crystal & symmetry & system & functional & result & experiment \\
\hline
ZnBe3O4 & I-42m, No. 121 & - & r2SCAN meta-GGA & density 4.10 g/cm³; energy above competing phases 83 meV/atom; cohesive energy 5.59 eV/atom & - \\
LaCuBeSi2S7 & P31 & - & r2SCAN meta-GGA & density 3.29 g/cm³; energy above competing phases 110 meV/atom; cohesive energy 4.55 eV/atom & - \\
Er2OsIr & P4/mmm, No. 123 & - & r2SCAN meta-GGA & density 15.67 g/cm³; energy above competing phases 148 meV/atom; states at Fermi level 0.46 per eV per atom & - \\
Ti6SnN3 & P63/mmc & - & r2SCAN meta-GGA & density 5.64 g/cm³; energy above competing phases 111 meV/atom; cohesive energy 5.84 eV/atom; states at Fermi level 0.49 per eV per atom & - \\
Al5TiO9 & P-1 & no spin & r2SCAN meta-GGA & density 4.09 g/cm³; cohesive energy 6.47 eV/atom & - \\
Ti3OsB4 & Pmmm, No. 47 & - & r2SCAN meta-GGA & density 7.80 g/cm³; energy above competing phases 11 meV/atom; cohesive energy 6.89 eV/atom; states at Fermi level 0.19 per eV per atom & - \\
MgV3O4 & I4/mmm, No. 139 & - & r2SCAN meta-GGA & density 5.12 g/cm³; energy above competing phases 50 meV/atom; cohesive energy 5.78 eV/atom & - \\
Ta6AuIn & P4/mmm, No. 123 & - & r2SCAN meta-GGA & density 15.93 g/cm³; energy above competing phases 75 meV/atom; cohesive energy 6.72 eV/atom; states at Fermi level 0.78 per eV per atom & - \\
HfTiReAl & F-43m, No. 216 & - & r2SCAN meta-GGA & density 10.89 g/cm³; energy above competing phases 100 meV/atom; cohesive energy 5.96 eV/atom; states at Fermi level 0.33 per eV per atom & - \\
A15 Mo3Si & Pm-3n & - & r2SCAN meta-GGA & density 9.00 g/cm³; energy above competing phases -63 meV/atom; cohesive energy 5.72 eV/atom; states at Fermi level 0.44 per eV per atom & density 8.9 g/cm³ (A15) \\
Pb4ZrTi3O12 (PZT 25/75) & I4mm, No. 107 & - & r2SCAN meta-GGA & density 7.77 g/cm³; energy above competing phases 17 meV/atom; cohesive energy 5.83 eV/atom & - \\
Hf6BTe2 & P-62m & - & r2SCAN meta-GGA & density 12.57 g/cm³; cohesive energy 5.89 eV/atom; states at Fermi level 0.655 per eV per atom & - \\
YOs4Si2 & P42/mnm, No. 136 & - & r2SCAN meta-GGA & density 13.83 g/cm³; energy above competing phases 42 meV/atom; cohesive energy 7.08 eV/atom; states at Fermi level 0.56 per eV per atom & - \\
V3Cr & Fm-3m, No. 225 & treated as non-magnetic & r2SCAN meta-GGA & density 6.71 g/cm³; cohesive energy 4.34 eV/atom; states at Fermi level 1.351 per eV per atom & - \\
Ta3Re3Si2B & P-62m & - & r2SCAN meta-GGA & density 15.50 g/cm³; cohesive energy 7.50 eV/atom; states at Fermi level 0.392 per eV per atom & - \\
MnFeN2 & P-3m1, No. 164 & - & r2SCAN meta-GGA & density 6.55 g/cm³; energy above competing phases 104 meV/atom; cohesive energy 4.63 eV/atom; states at Fermi level 0.32 per eV per atom & - \\